First-principles data

crystal; case; theory; computed minimum direct band gap [eV]
Mo3WSSe7; two-dimensional structure, +1% biaxial strain in its plane; HSE06@PBE; 1.896